Heusler SnPd2Mn by MACE-MPA-0 (machine-learned potential) => lowest optical phonon at the zone centre (negative if imaginary) 105.9 cm⁻¹
CuAu2Pt3 in P-3m1, -1.5% uniaxial strain along [1-100] by HSE06 (remark: without LO-TO splitting) => highest zone-center phonon frequency 231 cm⁻¹
PtRu in Pmma by HSE06 => calculated band gap 0.00 eV
Pb2GeSSe5 in P3m1, on the lattice of Sn2GeSSe5 by HSE12 => calculated band gap 0.00 eV
GeH3Cl in Cmc2_1, at 4.5 GPa by evGW@r2SCAN => calculated smallest direct gap 8.098 eV
NaLiMgSe2 in I-4m2 by MACE-MPA-0+D3(BJ) (machine-learned potential) => formation energy -1.18 eV per atom
CrMn2Mo3V6 in Cmmm by r2SCAN => volume 13.1 Å³ per atom
3R-GaCuO2, +1.6% uniaxial strain along [0001], other dimensions held by r2SCAN => static dielectric constant 10.1